First-principles data

Calculations on SF$_6$ adsorbed on Mo(110)-(2×1)-O with 0.5 ML O in threefold hollows (adsorbed without dissociation, 0.89/nm²) with r²SCAN+rVV10 (remark: at best metastable, as a reacted form is lower in r2SCAN+rVV10) yield a minimum nonbonded F(ads)···Mo(surf) distance of 3.21 angstrom and a maximum change in S–F bond length upon adsorption of 0.014 angstrom.